RbFeBr3 [Ibam] by r²SCAN -> mass per unit volume 4.37 g/cm3, energy of cohesion 3.11 eV per atom